Simulation summary

interstitial H in a stack of monoclinic ZrO<sub>2</sub>(010) between TiN(001) electrodes with 5.5 extra O per nm², 3.3 Å inside the electrode from interface 1, 9.2×10¹³ per cm²
functional: r²SCAN
remark: one site in one model; only metastable here
length of the H atom's shortest bond, to Ti: 1.75 Å
Bader charge of the H atom: -0.40 e

interstitial H in a stack of amorphous HfO2 and amorphous SiO2 between TiN(001) electrodes with 1.7 more O per nm², 3.2 Å inside the electrode from interface 1 (with the amorphous HfO2), 8.6×10¹³ per cm²
functional: r²SCAN
remark: one site in one model
length of the H atom's shortest bond, to Ti: 1.76 Å
Bader charge of the H atom: -0.39 e